Calculated properties

Ge, substitutional Au atom (Au_Ge), at the measured lattice, charge 0, spin 1/2, about Cs symmetry, nucleus: Ge with 4 Ge at 2.45 Å, 4.0 Å from the atom with the most spin, mean of 2 alike
functional: PBEsol on HSE06 geometries
remark: sensitive to the k-mesh; rough, as it's sensitive to the k-mesh; the isotropic part lacks core polarization
isotropic ⁷³Ge hyperfine coupling a: -6.45 MHz
axial ⁷³Ge hyperfine coupling b (A∥ = a + 2b): -1.91 MHz